Bi2Cs4AsCl3 [No. 8]
functional: SCAN
remark: doubtful: it includes the strain energy of another functional's geometry
ΔE_mix vs. Cm Cs4As3Cl3 and Cm Cs4Bi3Cl3: 16.71 meV/atom

Cu2NiSn [Cmcm], (001) surface, 4.3 Å film
functional: RPBE
calculated bandgap: 0.0 eV

ZnLiPTeSe3 [No. 1]
functional: optB86b-vdW
remark: doubtful: it includes the strain energy of another functional's geometry
ΔE_mix vs. I-4 LiZnPTe4 and I-4 LiZnPSe4: 4.969 meV/atom

Hf2SrBaO6 [No. 121]
functional: DFT (PBE)
volume: 14 Å³/atom

AlFe2BiO6 [No. 146], Ti replacing Fe (site 1 of 2), 1 out of 8
functional: DFT (r2SCAN)
remark: doubtful: it includes the strain energy of another functional's geometry
substitution energy: -4.4 eV

In2PAs [No. 115], neutral vacant As site, cell size N_atoms = 32
functional: BLYP+D3(BJ)
remark: doubtful
M_tot per cell: 0.000 μB
maximum spin magnetic moment on a single atom: 0.000 μB

manganese monosulfide (MnS) [No. 166], neutral vacant S site, cell size N_atoms = 28
functional: r2SCAN+rVV10
calculated largest eigenvalue gap in the neighborhood of the Fermi level: 1.071 eV
calculated gap between the highest occupied and lowest unoccupied levels: 1.071 eV

Sc2YN3 [No. 12], Cd replacing Sc (site 1 of 3), 1 out of 8
functional: revPBE
remark: doubtful: it includes the strain energy of another functional's geometry
substitution energy: 5.8 eV

Fe3Co [Cmmm], (010) surface, 4.0 Å film
functional: DFT (r2SCAN)
E_vac − EF: 4.8 eV

Hf4C3N [No. 221]
functional: PET-OMat-S (machine-learned potential)
volume: 12 Å³/atom

titanium monoaluminide (TiAl) [No. 47], In replacing Al (next to 7 Al and 5 Ti), 1 out of 12
functional: DFT (LDA)
mean density of states in a window of roughly ±0.4 eV centred on EF: 0.969 states/eV per atom

TiSi5C6 [P3m1], neutral H interstitial, 48-atom cell, from the pure elements
functional: DFT (PBEsol)
formation enthalpy: 0.5 eV